Simulation summary

NiCl2(10-14) slab, top Ni atom (originally bonded to 5 Cl) carrying 1 hfac (the surface has 1 Cl fewer), 1.44 nm² supercell; r²SCAN+rVV10; Bader partial charge on the nickel atom 1.21 e; total Bader charge of the ligands -0.72 e; outward displacement of the Ni atom 0.36 Å; bond length from the Ni atom to its nearest bonded surface atom 2.36 Å; number of surface bonds retained by the Ni atom 4